With r²SCAN shifted to the HSE06 gap, we obtain for AcAuSbH (P3m1, No. 156) a n(E ⊥ c) at 589 nm of 4.49 and a c-axis refractive index at 589 nm of 4.18.
With r²SCAN+rVV10 shifted to the HSE06 gap, we obtain for C<sub>7</sub>H<sub>16</sub>NPSi (P2<sub>1</sub>/m, No. 11) a refractive index n<sub>b</sub> at 589 nm of 1.61, a refractive index at 589 nm at 31° to the c axis of 1.63 and a 589 nm refractive index along an indicatrix axis inclined at 53° to a of 1.95.